Calculated properties

We ran r²SCAN on Ba2Pd2Si3Ge3 [C2] and found that its longitudinal sound velocity v$_{l}$ (polycrystalline) is 4.692 km s⁻¹, its transverse sound velocity v$_{t}$ of the polycrystalline aggregate is 2.634 km s⁻¹ and its θ$_{D}$ from the mean sound velocity is 317.3 K. We ran SOGGA11 on B$_{3}$N$_{2}$P [Imm2] and found that its compression modulus is 284 GPa. When NiMnTiHf [P4mm] is calculated with HSE06, the atomic volume is 14 A^3/atom. When TiFeNaS$_{4}$ [Cm] (2.5 GPa) is calculated with HSE06 (remark: doubtful), the calculated band gap is 1.2 eV.